Computed values

* Nb3 S1 Te1 (P21/m): r2SCAN mean interband ε2 from 800 to 2500 nm 26
* Al4 Ca1 Ni2 Sc1 (Amm2): r2SCAN mean interband ε2 from 800 to 2500 nm 30
* In2 Mg2 Sr1 Zn2 (R-3m): r2SCAN mean interband ε2 from 800 to 2500 nm 22
* As2 K1 Rh2 (I4/mmm): r2SCAN mean interband ε2 from 800 to 2500 nm 8.7
* Au3 In1 Pd4 (I4/mmm): r2SCAN mean interband ε2 from 800 to 2500 nm 48
* B7 Fe1 Ta3 (Cmcm): r2SCAN mean interband ε2 from 800 to 2500 nm 58
* Ba1 Ga1 In2 Sn1 (Imm2): r2SCAN mean interband ε2 from 800 to 2500 nm 27
* S1 Sn1 Y1 (P4/nmm): r2SCAN mean interband ε2 from 800 to 2500 nm 3.0
* Ni1 Pt1 V1 (Pmmn): r2SCAN mean interband ε2 from 800 to 2500 nm 36
* Al1 Cu1 N2 Ti4 (P-6m2): r2SCAN mean interband ε2 from 800 to 2500 nm 36
* Ga4 Si2 Sr3 (C2/m): r2SCAN mean interband ε2 from 800 to 2500 nm 9.0
* Sc2TiP3 (C2/m): r2SCAN mean interband ε2 from 800 to 2500 nm 12